{"compound": "Re2MoS5Te", "space_group": "Cm", "method": "r2SCAN+D3(BJ)", "remark": "doubtful: the cell and its end members may not have kept one structure", "excess enthalpy over a mechanical mixture of Cm Mo3S5Te and Cm Re3S5Te [meV/atom]": 2.715}